## gaseous Y(NHMe)3⁺, doublet, cation of: tris(methylamido)yttrium
ωB97X-D3(BJ) results
shortest centre–ligand Y–N bond distance: 2.080 Å
longest Y–N distance from the central atom to a ligand: 2.421 Å
smallest angle subtended at yttrium by two bonded nitrogen atoms: 101 deg
largest N–Y–N bond angle: 120 deg

## AlN (aluminum nitride) (P63mc), ordered alloy with yttrium at a site fraction x = 1/4 on the aluminum sublattice, wurtzite, charge-neutral Al3YN4 cell, space group P3m1, Y occupying entire (0001) planes, (10-10)[-12-10] shear with all other stress components relaxed
r2SCAN meta-GGA results
remark: the cell distorts with no load, and only one orientation of that was followed; a plane has slipped, so the cell is no longer wurtzite
d_min(Y–N) at peak stress (neighbor pairs of the unstrained lattice): 2.12 Å
longest Y-N distance at maximum stress among pairs that are neighbours in the undeformed lattice: 2.23 Å
d_min(Al–N) at peak stress (neighbor pairs of the unstrained lattice): 1.85 Å
longest Al-N distance at maximum stress among pairs that are neighbours in the undeformed lattice: 2.06 Å